Task: estimate the r²SCAN result for LaY2Pt (Cmcm, #63).
Answer: ρλ product along the least favorable axis 29.9 ×10⁻¹⁶ Ω m² and current spin polarization 9 %

Task: estimate the r²SCAN result for Ca3Cu8Ag (R3m, #160).
Answer: ρλ product along the least favorable axis 16.1 ×10⁻¹⁶ Ω m²

Q: What does r²SCAN give for AcOs2Si2 (I4/mmm, #139)?
A: The ρλ product along the least favorable axis is 29.3 ×10⁻¹⁶ Ω m².

Task: estimate the r²SCAN result for Rh4CuGa3 (Pmmm).
Answer: ρλ product along the least favorable axis 16.9 ×10⁻¹⁶ Ω m²

Task: estimate the r²SCAN result for Zr8Bi2S (C2/m, #12).
Answer: ρλ product along the least favorable axis 38.7 ×10⁻¹⁶ Ω m²

Task: estimate the r²SCAN result for MnCuSb2 (Amm2).
Answer: ρλ product along the least favorable axis 10.3 ×10⁻¹⁶ Ω m² and current spin polarization 26 %

Q: What does r²SCAN give for Ta3Mn (P4/mmm, #123)?
A: The ρλ product along the least favorable axis is 13.1 ×10⁻¹⁶ Ω m².

Task: estimate the r²SCAN result for Zr2B3 (Cmcm, #63).
Answer: ρλ product along the least favorable axis 23.9 ×10⁻¹⁶ Ω m²

Task: estimate the r²SCAN result for Cu3P (P6_3cm, #185).
Answer: ρλ product along the least favorable axis 75.0 ×10⁻¹⁶ Ω m²

Q: What does r²SCAN give for SrMgPdGe2 (I-4m2, #119)?
A: The ρλ product along the least favorable axis is 20.0 ×10⁻¹⁶ Ω m².

Q: What does r²SCAN give for CaAg2Zn9 (R-3m)?
A: The ρλ product along the least favorable axis is 26.2 ×10⁻¹⁶ Ω m².

Task: estimate the r²SCAN result for La5Tl3 (I4/mcm, #140).
Answer: ρλ product along the least favorable axis 54.4 ×10⁻¹⁶ Ω m² and current spin polarization 13 %